Simulation summary

Formula, Symmetry, Method, Remark, net magnetization [Bohr magnetons per atom]
WMg₂Se₄, No. 12, r2SCAN+rVV10, -, 0.0
NbV2Si, P42/mmc, DFT-r2SCAN, the magnetic order is undecided, 0.0
Cu₄MgY, No. 216, revTPSS, -, 0.0
Ti3MoFe4, Im-3m, DFT-r2SCAN, -, 0.4
Ni₂Fe₃Si₃, No. 193, DFT-PBEsol, -, 0.0
half-Heusler PtHfGe, -, DFT-r2SCAN, -, 0.0
Mo₂Cu₂Te₅, No. 147, r2SCAN+rVV10, -, 0.0
Ta₂N, No. 164, DFT-r2SCAN, -, 0.0
Cu₃SiTe, No. 4, r2SCAN+rVV10, -, 0.0
TiCuS₂, No. 147, r2SCAN+rVV10, -, 0.1
MoIrAl3, Fm-3m, DFT-r2SCAN, the magnetic order is undecided, 0.2
SnGe2Sb, R-3m, r2SCAN+rVV10, -, 0.0